{"formula": "aqueous cleavage of the Si-O bond of Si(OSiH3)2(CH3)-OSiH3 (a cluster model of a low-k organosilicate) by acetic acid", "case": "direct mechanism with no adduct intermediate, 3 additional explicit waters, etchant concentration 1 mol/L", "xc": "ωB97M-V/SMD//B3LYP-D4", "remark": "this method missed its lab check", "Gibbs energy of activation at 25 °C taken as the largest increase from the reactants or any preceding minimum [kJ mol⁻¹]": 95.0, "log10 of the Eyring rate constant per bond (s⁻¹) at 25 °C and 1 M etchant": -3.9, "dilute-limit log k at 25 °C (k = second-order Eyring rate constant per bond in M⁻¹ s⁻¹)": -3.9}